DFT results

compound & symmetry & system & functional & Sb Mössbauer isomer shift with respect to InSb [mm/s] & Sb quadrupole interaction eQV_zz [mm/s] & electric field gradient (EFG) V$_{zz}$ at antimony nuclei [×10²¹ V/m²] & EFG asymmetry (Sb) \\
\hline
LiBaGaSb$_{2}$ & #119 & 121Sb Mössbauer spectrum & r²SCAN+rVV10 & 0.39 & 12.28 & -28.0 & 0.42 \\
BaSb(PO$_{4}$)$_{2}$ & #147 & 121Sb Mössbauer spectrum & r²SCAN & -3.90 & 1.13 & -2.59 & 0.00 \\
Tm$_{6}$FeSb$_{2}$ & #189 & 121Sb Mössbauer spectrum & r²SCAN+rVV10 & 1.85 & 0.81 & -1.85 & 0.00 \\
NaCa2SbCl8 & P2/m & 121Sb Mössbauer spectrum & r²SCAN+rVV10 & -10.86 & -2.80 & 6.40 & 0.05 \\